Computed values

- clean Ru(0001) surface, reaction CoCp(CO)2 → C7H4CoO2* + H* (by C-H scission; CoCp(CO)2 = dicarbonyl(cyclopentadienyl)cobalt) at a full inhibitor layer of (dimethylamino)trimethylsilane (bound by SiMe3(NMe2) → SiC5H14N* + ½ H2; 1.9 per nm²), 1.57 nm² surface unit cell: rev-vdW-DF2//r2SCAN+rVV10 (remark: not checked against measurements; the inhibitors move aside, over an unknown barrier) reaction energy to the adsorbed products, relative to the separated reactants -1.54 eV